Computed values

Task: estimate the r2SCAN+rVV10 on rescaled rev-vdW-DF2 geometries result for H substituting for one Ru atom at a depth of 4.2 Å in Ru(0001) (side-of-vacancy site for H, vacancy formation energy included) (remark: the same calculation in rev-vdW-DF2 missed its lab check on pure metals).
Answer: substitutional energy of H in place of Ru (H from ½ H$_2$ gas, Ru to bulk Ru) 2.59 eV

Q: What does a collision-limit estimate on r2SCAN-D4//PBE0-D3(BJ) give for the gas-phase reaction GaCl3(py) → GaCl3 + pyridine (py: pyridine) (remark: not checked against measurements)?
A: The upper limit of log10 k∞ (k∞ in s⁻¹) at 200 °C is 2.1.

Q: What does hybrid DFT (HSE06) give for the nitrogen-vacancy pair (NO–VAl) in theta-alumina (charge +3, spin 1/2, on the Al site with 4 O at a mean 1.77 Å and the O site with 3 Al at a mean 1.83 Å, about Cs symmetry, nucleus: Al with 4 O at 1.74 to 1.89 Å, 2.86 Å from the atom with the most spin, mean of 2 alike) (remark: the isotropic part lacks core polarization)?
A: The principal ²⁷Al hyperfine coupling of smallest magnitude is -0.43 MHz, the aluminum-27 A-tensor principal value ranked second by magnitude is -2.95 MHz and the largest-magnitude principal value of the ²⁷Al hyperfine tensor is -3.03 MHz.

Task: estimate the r2SCAN on PBEsol geometries result for randomly placed Ag atoms on Ta sites in cubic tantalum (Im-3m, cubic) (defect-to-lattice-site ratio 3.0:100).
Answer: electronic density of states at the Fermi energy, N(E$_F$) 1.1 states/(eV atom)

Task: estimate the ωB97M-V/SMD//B3LYP-D4 result for Si-N bond breaking by 2 HF (aqueous, Si3N4 cluster model Si(NH$_2$)$_2$(OH)-N(SiH$_3$)$_2$) (microsolvated by 3 additional H2O, c(preassociated etchant) = 1 mol/L, associative path) (remark: this method missed its lab check).
Answer: relative free energy of the product complex (PC) at 25 °C, with the sum of the isolated reactants set to zero -135.7 kJ/mol

Task: estimate the DD-PBE0 on HSE06 geometries result for Sc on Al's site next to a vacancy of Al in wurtzite AlN (P63mc) (charge 0, spin 3/2, about Cs symmetry, nucleus: Sc with 4 N at 2.00 to 2.11 Å, part of the defect, 4.44 Å from the atom with the most spin).
Answer: Voronoi atomic spin population ρ -0.006 electrons

Task: estimate the DFT (r2SCAN) result for Si on Hf's site in HfO2 (Pca21) (net spin 1 μB at charge -1 and 0 μB at charge -2) (remark: such values missed their lab check).
Answer: free-to-bound emission linewidth at 0 K (hole capture in charge state -2) 0.59 eV

Task: estimate the RPBE//rev-vdW-DF2 result for the reaction Sc(acac)3* → Sc(acac)2* + acac* on Al/Sc-terminated Al3Sc(111) precovered with 1.5 acac per nm² (2.03 nm² cell, acac: acetylacetonate) (remark: the saddle has no imaginary mode on a rigid slab; DFT didn't follow the whole path; the reactant is unbound in this method, so this means little).
Answer: energy barrier for the surface reaction from the adsorbed initial state 0.53 eV

Task: estimate the DFT (r2SCAN) result for the beryllium-oxygen pair (BeIn–OP) in zincblende indium phosphide (charge +2, Cs symmetry, local vibrational mode: the 4th highest of 8 found about its light atoms).
Answer: fractional contribution of the defect's beryllium atom to the kinetic energy of the mode 0.57, fractional contribution of the defect's oxygen atom to the kinetic energy of the mode 0.11, higher of the kinetic energy distribution (KED) fractions for the 2 phosphorus atoms 2.16 Å from the defect's beryllium 0.10, kinetic energy fraction of the mode localized on the smaller contributor of the 2 P neighbors at 2.16 Å from the defect Be 0.10, fraction of the mode's kinetic energy on a P atom 1.60 Å from the defect's O atom 0.08 and tilt of the defect Be atom's oscillation direction away from ⟨110⟩ 12 °

Q: What does ωB97M-V/SMD//B3LYP-D4 give for the Si–N bond-breaking step in the wet etching of SiCN (modeled by the Si(CH$_3$)$_3$-NHSiH$_3$ cluster) by aqueous HF with HCl (microsolvated by 3 additional H2O, c(preassociated etchant) = 1 mol/L, direct path without an adduct) (remark: this method missed its lab check; ωB97M-V's Si-N barriers are far below those from measured etch rates)?
A: The gas-phase electronic energy component of the Gibbs free energy of activation at 25 °C is 78.0 kJ/mol, the solvation part of ΔG$_{act}$ (continuum model, T = 25 °C) is -47.3 kJ/mol, the ΔZPE‡ at 25 °C is 1.4 kJ/mol, the thermal enthalpy term in the activation free energy at 25 °C is -2.4 kJ/mol and the entropy correction (-TΔS) to the Gibbs activation energy at 25 °C is 4.7 kJ/mol.

Task: estimate the ωB97M-V/C-PCM//B3LYP-D4 result for Sn–O bond cleavage in Sn(OH)$_2$F-OSn(OH)$_3$ (a cluster model of SnO$_2$) by HF in aqueous solution (3 additional explicit waters, etchant concentration 1 mol L⁻¹, via initial coordination of the entering ligand to the metal, not the lowest route located) (remark: this method missed its lab check; the metal has fewer neighbors than in many solids, so may react far more easily than its film; the metal may hold too few waters; ωB97M-V's barriers on metals are below measured ones; forms with a further bridge, which can be much lower, were left out).
Answer: activation free energy at 25 °C (largest rise from the reactants or any earlier minimum) 81.4 kJ/mol

Task: estimate the DFT (r2SCAN) result for hexagonal zinc oxide (P6$_3$mc, hexagonal) (B4 phase, fixed isotropic pressure 8 GPa, tensile axis [2-1-10], all other stresses relaxed, hydrostatic state as the reference for stress and strain).
Answer: shortest Zn–O bond length at peak stress among bonds present in the unstrained crystal 1.96 Å and maximum Zn–O bond length at peak stress (bonds as defined in the unstrained crystal) 1.98 Å

Task: estimate the transition-state theory on r2SCAN+rVV10 result for a single iron adatom on the bare NiSi(010) surface indexed in the Pnma setting with b as the smallest lattice parameter (remark: this method missed its lab check on barriers; probably depends on the cell's size; functionals disagree on its spin; the thin slab distorts; the surface is metastable, as it has a lower form).
Answer: hop frequency per pathway in the second easiest direction at 25 °C 1.4e-16 s⁻¹, hop frequency per pathway in the second easiest direction at 100 °C 8.2e-11 s⁻¹, hop frequency per pathway in the second easiest direction at 250 °C 0.00031 s⁻¹ and hop frequency per pathway in the second easiest direction at 400 °C 1.4 s⁻¹

Task: estimate the DFT (r2SCAN) result for an O atom (bonded to 3 Ga; 3.05 Å from the defect) at an O vacancy holding two H (charge +2; as one H on metal and a hydroxyl; the missing O was bonded to 2 Ga and 1 Zn; nearest metals Ga at 1.8 Å, Ga at 2.1 Å, Zn at 2.5 Å, Ga at 2.9 Å and Ga at 3.1 Å) in amorphous gallium-zinc oxide (5:1 Ga:Zn) (remark: such values missed their lab check; a learned potential made the glass).
Answer: ¹⁷O quadrupole coupling C_Q (eQV_zz/h) 6.19 MHz and η (EFG) 0.22

Task: estimate the rev-vdW-DF2 result for the reaction RuF5* → RuF4* + F* on Ru/Si-terminated CsCl-type RuSi(110) precovered with 6.2 Cl per nm² (0.97 nm² cell) (remark: the saddle has no imaginary mode on a rigid slab; the surface itself rearranges; the search may have missed a lower arrangement of the layer).
Answer: length of the breaking Ru-F bond in the transition state 2.77 Å, net charge on the adsorbate at the saddle point (Bader partitioning) -2.22 e and ΔE$_{ZPE}$‡ for the forward reaction -0.01 eV

Q: What does hybrid DFT (HSE06) give for a near-interface oxygen vacancy at SiO$_2$/4H-SiC(1-100) (2.0 Å from interface 1 in a-SiO$_2$, coordinated by 2 Si) (remark: one site in one model; one charge is only metastable; a nearby site is lower; a lower state of another sort isn't counted; the carrier is trapped on other atoms nearby; this method missed its lab check)?
A: The (0/-1) charge transition level above the VBM of 4H-SiC is 3.54 eV, the depth of the 0/-1 charge transition level below the conduction band edge of 4H-SiC is -0.41 eV, the E$_t$ − E$_v$ (0/-1), a-SiO$_2$ is 5.74 eV, the trap depth below the conduction band of amorphous SiO$_2$, 0/-1 transition is 1.73 eV, the (-1/-2) charge transition level above the VBM of 4H-SiC is 4.30 eV and the depth of the -1/-2 charge transition level below the conduction band edge of 4H-SiC is -1.16 eV.

Q: What does HSE06-D3(BJ)//r2SCAN+rVV10 with a ωB97M-V cluster correction give for the etch step F(g) → F (on the site's own Si), with the surface's Si-Si parted (the first reaction of F• near the Si-Si dimer bond of (*Si)2(*SiF)SiF; biaxially strained by -2%) on F-terminated Si(100)-(2×1) (one F per dimer atom) (simulation box with 1.14 nm² in-plane area) (remark: r2SCAN+rVV10 missed its lab check on barriers; a barrierless path may exist; another bond may react more easily; semilocal DFT tends to lower or remove radicals' barriers; the etchant has already bound at the start; the saddle covers only part of the step; the saddle may be that of another motion)?
A: The E$_a$ (reverse) is 0.78 eV.

Task: estimate the DFT (r2SCAN) result for an Ru atom inserted into amorphous SrTiO$_3$ (charge state +1, averaged over the lowest-energy site in each cell) (remark: this method missed its lab check; a learned potential made the glass).
Answer: first-neighbour distance of the Ru atom 1.96 Å

Q: What does r2SCAN with HSE06 band edges give for vanadium (V, which isn't a vacancy) on Sc's site in ScAl7N8 (Cm) (an ordered alloy) (remark: this method missed its lab check)?
A: The maximum stable charge state is 2 e and the lowest value of q among the stable charge states is -1 e.

Q: What does LAK on r2SCAN geometries give for an H atom (of a hydroxyl; nearest O at 0.997 and 1.67 Å; its O has Ga at 1.91 Å (which has 4 O), Ga at 1.94 Å (5 O)) at interstitial H (charge +1; as a hydroxyl; nearest metals Ga at 2.4 Å, Ga at 2.5 Å, Ga at 2.5 Å, Zn at 2.6 Å and In at 3.1 Å) in amorphous oxide with a metal composition of In:Ga:Zn = 1:3:2 (remark: such values missed their lab check, which had only other elements; a learned potential made the glass)?
A: The ²H QCC (C_Q) is 0.195 MHz and the η (EFG) is 0.08.

Task: estimate the r2SCAN on r2SCAN+rVV10 geometries result for a surface Cu atom (bonded to 9 Cu, and to 2 C of the adsorbate; 0.1 Å above the adsorbate-free surface's top heavy atom; one of 2 alike) beside reacted LaCp3 (split into C10H10La (on Cu) and C5H5 (on Cu)) on bare Cu(111) slab (areal coverage of 1.14 per square nanometer) (remark: other products may be lower).
Answer: ground-state q$_{Bader}$(Cu) 0.11 e and q$_{Bader}$(Cu) with the core hole (hole charge included) 0.61 e

Task: estimate the hybrid DFT (HSE06) result for the germanium-scandium pair (GeZr–ScZr) in monoclinic zirconia (P2$_1$/c, monoclinic) (charge 0, spin 1/2, about C1 symmetry, nucleus: Zr with 7 O at 2.08 to 2.22 Å, 3.17 Å from the atom with the most spin) (remark: a lower, rearranged state exists; the isotropic part is numerically unsure by about 3 MHz; the isotropic part lacks core polarization).
Answer: ⁹¹Zr principal hyperfine coupling constant of smallest magnitude 5.02 MHz, intermediate-magnitude principal value of the ⁹¹Zr hyperfine tensor 5.39 MHz and A(⁹¹Zr) principal value (largest in magnitude) 5.94 MHz

Task: estimate the harmonic transition-state theory on r2SCAN+rVV10//rev-vdW-DF2 result for the dissociation step Co(CO)$_4$(ad) → Co(CO)$_3$(ad) + CO(ad) on Co/Si-terminated CoSi(100) precovered with 13.7 × 10¹⁴ Si atoms/cm² (slab area 1.17 × 10⁻¹⁴ cm² per cell) (remark: the same calculation in rev-vdW-DF2 missed its lab check on clean surfaces' barriers; the surface itself rearranges; the saddle has no imaginary mode on a rigid slab; the slab's lower magnetic state isn't used; may be too fast, as any rise to the separated fragments isn't counted).
Answer: log10 of the forward rate constant in s⁻¹ at 200 °C 9.5, log10 of the forward rate constant in s⁻¹ at 300 °C 10.1 and log10 of the forward rate constant in s⁻¹ at 400 °C 10.4

Q: What does r2SCAN on HSE06 geometries give for a rhodium dopant on a gallium site (RhGa) in wurtzite gallium nitride (P6$_3$mc, hexagonal) (charge 0, spin 1, about C3v symmetry, nucleus: Rh with 4 N at 1.99 to 2.07 Å, part of the defect and with the most spin)?
A: The Voronoi atomic spin population ρ is 1.239 electrons.